{"compound": "La2TiPt4Ge3", "space_group": "P-4m2", "method": "r2SCAN meta-GGA", "calculated E_gap [eV]": 0.00}
{"compound": "NiZnGe", "space_group": "I4/mmm", "method": "HSE06 hybrid DFT", "calculated E_gap [eV]": 0.00}